TiCoAl2 (R-3m), (11-20) surface, 8.3 Å film by WC → calculated band gap 0.00 eV
MnTa₃Se₈ (#44) by rVV10 (remark: not the ground state) → density of electronic states g(E) within roughly 0.4 eV on either side of the Fermi level 0.560 states/eV per atom, spin polarisation near the Fermi level -13.19 %, highest spin magnetic moment among all atomic sites 2.400 μB
AlZn₂Y₂, (100) thin film, thickness t ≈ 10 Å (ordered-cell indices), Sc substitution at the outermost Y sites by r2SCAN → E_vac − EF 3.26 eV
(001) AlGaHf surface (#129), 7.0-Å-thick slab by r2SCAN+D3(BJ)-ATM → density of electronic states g(E) within roughly 0.2 eV on either side of the Fermi level 0.801 states/eV per atom
La3Ru2Sn7 (P2/m), neutral Sn-on-Ru antisite, 24-atom cell, from the pure elements by PET-OMat-S (machine-learned potential) → formation energy E_f 1.32 eV
Al₂Ni₅CoNb₄ (#38) by r2SCAN → calculated density 8.126 g cm⁻³, mean nearest-neighbour (NN) spacing 2.492 Å, a 7.687 Å, cell parameter along the b axis 4.872 Å, c 8.491 Å, avg. distance from Co to its 12 NNs 2.614 Å
LaRu2AlInB (P4mm) by r2SCAN → density of electronic states g(E) within roughly 0.4 eV on either side of the Fermi level 0.369 states/eV per atom, energy relative to the composition-weighted average of LaRu₂Al₂B and LaRu₂In₂B in their P4/mmm forms -23.47 meV atom⁻¹
Pd₇Ca (#225), neutral missing palladium atom (next to 12 Pd), 32-atom simulation cell by r2SCAN → average outward movement of the atoms coordinating the defect site -0.028 Å, maximum change in position of a host atom 0.028 Å
SnPd₂Ni₂Ag (#44) by r2SCAN → density of electronic states g(E) within roughly 0.4 eV on either side of the Fermi level 0.877 states/eV per atom
Ag3Al5 (P4/mmm), (110) surface, 10.1 Å film by r2SCAN → E_vac − EF 4.34 eV
BaSrAl4O8 (P-31m), neutral Ba interstitial, 42-atom cell by r2SCAN → calculated largest Eg near the Fermi energy 4.896 eV, calculated energy gap between occupied and unoccupied states 0.327 eV
Pt₃PdGe₂ (#26) by MS0 → density of electronic states g(E) within roughly 0.4 eV on either side of the Fermi level 0.197 states/eV per atom
Zr2CoNiSb2 (I-42d), (110) surface, 8.5 Å film by MACE-MPA-0 (machine-learned potential) → surface energy per unit area 1.51 J/m^2
NbPtGe (Pnma), (001) surface, 7.5 Å film by optB88-vdW → density of electronic states g(E) within roughly 0.2 eV on either side of the Fermi level 0.761 states/eV per atom
Nb₄TaHfN₆ (#187) by HSE06 → E_f -1.31 eV atom⁻¹
Ba2HfOS3 (Immm), (010) surface, 7.5 Å film by PBEsol → surface energy per unit area 0.73 J/m^2
RuSrGe₃ (#107) by r2SCAN+SOC → density of electronic states g(E) within roughly 0.2 eV on either side of the Fermi level 0.533 states/eV per atom
Mn6CN2 (P-31m), Cl substituting for N, 1 in 6 by r2SCAN → substitution energy E_sub 2.66 eV
LuY₃La₂O₉ (#156), neutral missing oxygen atom (site 8 of 9), 45-atom simulation cell by r2SCAN → average outward movement of the atoms coordinating the defect site 0.007 Å, maximum change in position of a host atom 0.074 Å
TaInBaO₅ (#15) by r2SCAN+D3(BJ)-ATM → E_f -2.78 eV atom⁻¹
Ag2InBSe4 (I-4) by SCAN+rVV10 → E_f -0.27 eV atom⁻¹
SrCaS2 (I41/amd) by r2SCAN → E_f -2.44 eV atom⁻¹
(100) PtNaCsAs₂ surface (#63), 13.6-Å-thick slab by HSE06 → CBM depth below vacuum 2.04 eV
2H delafossite copper aluminum oxide by LDA+U → calculated largest Eg near the Fermi energy 2.193 eV, calculated energy gap between occupied and unoccupied states 2.193 eV